DFT results

rhombohedral As1 In2 P1 (R3m), (11-20) facet, 8.6 Å film
functional: r2SCAN
computed direct band gap: 1.304 eV